Calculated properties

We ran r2SCAN on W diffusion along the Σ9 (221)[1-10] symmetric tilt grain boundary in fcc Rh (remark: this method missed its lab check) and found that its E<sub>m</sub> of the substitutional W–Rh vacancy pair along [1-10] is 1.10 eV, its E<sub>m</sub> of the substitutional W–Rh vacancy pair along [11-4] is 1.20 eV, its barrier to tungsten migration by an interstitial or interstitialcy mechanism along [1-10] is 1.05 eV and its barrier to tungsten migration by an interstitial or interstitialcy mechanism along [11-4] is 1.48 eV.